Calculated properties

compound & symmetry & case & theory & remark & result \\
\hline
Sr2NiWS6 & Fm-3m & - & GGA-PBE & - & calculated density 4.829 g/cm^3; ⟨dNN⟩ 2.540 angstrom; unit-cell parameter a 9.432 angstrom; mean Ni-site bond distance (CN = 6) 2.335 angstrom \\
Ni-Rh-Co compound NiRhCo & P3m1, trigonal & - & GGA-PBEsol & doubtful & magnetic moment per atom 0.00 μB per atom \\
barium lead hafnium oxide BaPbHf2O6 & P4/mmm, tetragonal & - & MACE-MPA-0 (machine-learned potential) & - & C44 79.88 GPa; Poisson's ratio (Voigt–Reuss–Hill average) 0.273; speed of sound (longitudinal, polycrystalline) 5.643 km s⁻¹; polycrystalline transverse sound velocity 3.154 km s⁻¹; Debye temperature derived from elastic moduli 427.4 K \\
Ag-Cu-Sn compound Ag2CuSn & Pmm2, orthorhombic & +0.5% uniaxial strain along [001] & r²SCAN & - & average DOS within approximately ±0.2 eV of the Fermi level 0.260 states/eV per atom; strain energy 0.084 meV per atom; applied uniaxial stress (σ > 0 for tension) 0.312 GPa \\